With GGA-PBEsol, we obtain for TiCo4Pt (F-43m) a net spin moment of 0.9 Bohr magnetons per atom. With MS-B86bl, we obtain for HfCr2N (Cm) (remark: doubtful) a net spin moment of 0.5 Bohr magnetons per atom. Calculations on FeCo2Rh (I-4m2) with HSE yield a net spin moment of 2.0 Bohr magnetons per atom. Calculations on Mn3Pt4Cu (P4/mmm) with DFT-LDA (remark: not the ground state) yield a net spin moment of 1.5 Bohr magnetons per atom.